Computed values

- Pt3Ru2 (R-3m): PBEsol+DMFT largest lasting magnetic moment of any d shell in the paramagnetic regime 0.122 μB, maximum short-time (τ = 0) d-shell moment 1.607 μB, ratio of the quasiparticle effective mass to the band mass 1.089
- Al4Mn4SiGe3 (I4mm): PBEsol+DMFT largest lasting magnetic moment of any d shell in the paramagnetic regime 2.034 μB, maximum short-time (τ = 0) d-shell moment 2.632 μB
- SrV2PdO8 (P-3): PBEsol+DMFT largest lasting magnetic moment of any d shell in the paramagnetic regime 0.000 μB, maximum short-time (τ = 0) d-shell moment 1.106 μB
- Zr2VTa (R-3m): PBEsol+DMFT (remark: not the ground state) largest lasting magnetic moment of any d shell in the paramagnetic regime 1.923 μB, maximum short-time (τ = 0) d-shell moment 2.569 μB